DFT results

Crystal & Case & Functional & Remark & ΔE_seg for the most stable segregation site, bulk Mo substitutional reference (negative = attractive) [eV] \\
\hline
P at the bcc Mo Σ3(110) twist grain boundary & 1 solute atom per 0.84 nm² & DFT-PBEsol & the same calculation in r2SCAN missed its lab check & -0.38 \\